A Ga atom (neighbours O at 1.84, 1.86, 1.87 and 2.18 Å; H at 2.05 Å; nearest metal Ga at 2.89 Å; 1.92 Å from the defect) at an O vacancy holding one H (charge 0; as H on metal; the missing O was bonded to 2 In and 2 Ga; nearest metals Ga at 1.9 Å, Ga at 2.1 Å, In at 2.2 Å, In at 2.6 Å and Ga at 3.4 Å) in In-Ga-O in the amorphous phase (In:Ga at. ratio 2:1) was studied in DFT-r2SCAN (remark: not checked against measurements; a learned potential made the glass; the structure isn't a minimum in HSE06; it may ionize in a larger cell; this method's Ga and In couplings were 30 to 70% too small in two measured radicals; the isotropic part lacks core polarization; this form is never the stable one in HSE06), where its A_iso(⁶⁹Ga) equals 316 MHz, its ⁶⁹Ga hyperfine tensor principal component with the smallest absolute value equals 300 MHz, its gallium-69 principal hyperfine parameter A of intermediate magnitude equals 301 MHz and its ⁶⁹Ga hyperfine tensor eigenvalue of greatest magnitude equals 346 MHz.
Within ωB97M-V//ωB97X-D3(BJ), gaseous Co(CF3)(CO)3 (name: tricarbonyl(trifluoromethyl)cobalt) (remark: not checked against measurements) is found to have an E(neutral) − E(anion) at the anion's equilibrium geometry of 2.79 eV.